Calculated properties

According to PBE, trigonal In3Ga3Al2P8 (indium gallium aluminum phosphide) (P3m1) has a directionally averaged hole effective mass (harmonic mean) of 0.292 m₀. According to WC, Sn3N4 (I-43d) (remark: doubtful: the gap is so narrow that the bands may be inverted) has a directionally averaged hole effective mass (harmonic mean) of 0.872 m₀. According to PBEsol, tetragonal Ca2ZrTiO6 (calcium zirconium titanium oxide) (P4/mmm) has a directionally averaged hole effective mass (harmonic mean) of 1.480 m₀. According to PBE, rock-salt SrO (Fm-3m) has a directionally averaged hole effective mass (harmonic mean) of 0.856 m₀. At the r2SCAN level, tetragonal CaBaSn2O6 (calcium barium tin oxide) (P4/mmm) (on the lattice of CaBaTi2O6) (remark: doubtful) shows a directionally averaged hole effective mass (harmonic mean) of 1.268 m₀. At the PBEsol level, tetragonal HfTiSiGeO8 (I-4m2) shows a directionally averaged hole effective mass (harmonic mean) of 2.445 m₀. According to PBE, In2GaAlO6 (P-6m2) (remark: doubtful) has a directionally averaged hole effective mass (harmonic mean) of 1.914 m₀. According to revTPSS, rutile SnO2 (P42/mnm) has a directionally averaged hole effective mass (harmonic mean) of 1.376 m₀. At the PW91 level, CaTi4P6O24 (R-3) (+1.5% uniaxial strain along [0001]) (remark: doubtful) shows a directionally averaged hole effective mass (harmonic mean) of 5.657 m₀. At the PBE level, monoclinic InAl3O6 (indium aluminum oxide) (Cm) (on the lattice of InGa3O6) shows a directionally averaged hole effective mass (harmonic mean) of 5.115 m₀. At the rev-vdW-DF2 level, orthorhombic HfO2 (hafnium oxide) (Pca2_1) (-0.8% uniaxial strain along [010]) shows a directionally averaged hole effective mass (harmonic mean) of 1.841 m₀, an E(ε) − E(0) of 0.827 meV atom⁻¹ and a uniaxial stress σ (positive in tension) of -2.542 GPa. At the r2SCAN level, trigonal CdZn3S4 (cadmium zinc sulfide) (P3m1) (+2.4% uniaxial strain along [1-100]) shows a directionally averaged hole effective mass (harmonic mean) of 0.542 m₀, an E(ε) − E(0) of 2.974 meV atom⁻¹ and a uniaxial stress σ (positive in tension) of 1.912 GPa. According to PBE, rhombohedral KBiO2 (potassium bismuth oxide) (R-3m) has a directionally averaged hole effective mass (harmonic mean) of 2.459 m₀. At the PBEsol level, orthorhombic B3Sb2As (Imm2) shows a directionally averaged hole effective mass (harmonic mean) of 0.217 m₀. At the vdW-DF-cx level, CaCl2-type CaBr2 (Pnnm) shows a directionally averaged hole effective mass (harmonic mean) of 0.934 m₀. According to r2SCAN, monoclinic HfSnSi2O8 (P2) (-1% biaxial strain in the (010) plane) (remark: doubtful) has a directionally averaged hole effective mass (harmonic mean) of 2.367 m₀. At the PBE level, TaNbO5 (P21/m) (+2.4% uniaxial strain along [010]) (remark: doubtful) shows a directionally averaged hole effective mass (harmonic mean) of 2.345 m₀. At the PBE level, monoclinic GeSi2N4 (Pm) (+3% shear strain between [010] and [100]) shows a directionally averaged hole effective mass (harmonic mean) of 1.176 m₀, an E(ε) − E(0) of 2.739 meV atom⁻¹ and a tangential stress of 2.588 GPa. At the PBE level, monoclinic Y4AsO4Cl (P2/m) (+0.5% uniaxial strain along [010]) (remark: doubtful) shows a directionally averaged hole effective mass (harmonic mean) of 0.724 m₀. At the PBE level, Co2SbAsS2 (P21) (-1.6% biaxial strain in the (001) plane) shows a directionally averaged hole effective mass (harmonic mean) of 0.496 m₀, an E(ε) − E(0) of 8.248 meV atom⁻¹ and an average in-plane stress (tensile positive) of -5.345 GPa. At the r2SCAN+D3(BJ) level, rhombohedral PI3 (R-3) (at 2 GPa) (remark: doubtful) shows a directionally averaged hole effective mass (harmonic mean) of 1.411 m₀. According to PBE, Li2HfWO6 (C2) (-1.6% uniaxial strain along [001]) (remark: doubtful) has a directionally averaged hole effective mass (harmonic mean) of 1.637 m₀. According to GLLB-SC, triclinic Mg4Hf2SiGeN8 (P1) (remark: doubtful) has a directionally averaged hole effective mass (harmonic mean) of 3.125 m₀. At the PBEsol level, rhombohedral InGaZnO4 (indium gallium zinc oxide) (R3m) (remark: doubtful) shows a directionally averaged hole effective mass (harmonic mean) of 1.048 m₀.